r²SCAN+rVV10 run on HfWSe4 in P2/m, monoclinic finished: d_min(Hf–first shell) = 2.637 angstrom, longest Hf–X distance (X = first-shell neighbor) = 2.641 angstrom
PBEsol+DMFT run on Ag2TiBr6 in R-3, rhombohedral finished: largest long-lived d-shell local moment in the paramagnetic state = 0.000 μ_B, largest instantaneous d-shell magnetic moment = 1.330 μ_B
PBEsol+D3 run on Cd3Sn3S4Se2 in C2/m, monoclinic finished: heat of formation = -0.7 eV per atom
r2SCAN run on Bi3O4I in P4/mmm, tetragonal finished: mean atomic volume = 19 A^3/atom
DD-r²SCANH run on KGaSnS4 in I-4, tetragonal finished: calculated E_gap = 4.3 eV; vs measured: KGaSnS4 (cubic, Pa-3): band gap = 2.1 eV
MACE-MPA-0 (machine-learned potential) run on YFeCd5 in P4/mmm, tetragonal, +1.6% biaxial strain in the (110) plane, other dimensions held (remark: not the ground state) finished: energy relative to the unstrained structure = 4.294 meV atom⁻¹, average in-plane stress (tensile positive) = 1.797 GPa
PET-OMat-S (machine-learned potential) run on CoSn8 in P-62m, hexagonal finished: mean atomic volume = 26 A^3/atom
LDA run on MgYPd4SnPb in C2/m, monoclinic, at 20 GPa finished: DOS within ~0.4 eV of EF = 0.392 states/eV per atom
PBEsol run on BaAu2SnSeS3 in P1, triclinic finished: heat of formation = -0.7 eV per atom
PBEsol run on Mg2OS in Pmmn, orthorhombic finished: heat of formation = -2.1 eV per atom
GFN1-xTB (tight binding) run on MgPb4Se5 in R-3m, rhombohedral (remark: without LO-TO splitting) finished: ω_max(Γ) = 208 cm^-1
PBEsol run on WNi7 in Fm-3m, cubic, +0.8% uniaxial strain along [111] (remark: doubtful: the run may have ended in a false, metastable or unconverged electronic or spin state) finished: total magnetic moment per atom = 0.0 μB/atom